Simulation summary

Formula	Space group	System	Theory	Theoretical band gap E<sub>g</sub> [eV]
Ni<sub>2</sub>S<sub>3</sub>	R-3m	under 4.5 GPa	r²SCAN+rVV10	0.00
CrPt	P4/mmm	-	DFT (LDA)	0.00
Cu<sub>4</sub>ZnHgSn<sub>2</sub>Se<sub>6</sub>Te<sub>2</sub>	Cm	[010] axis strained uniaxially by +3%	HSE03	0.20
WNi4Al3	I4/mmm	+1% uniaxial strain along [001]	hybrid DFT (HSE06)	0.00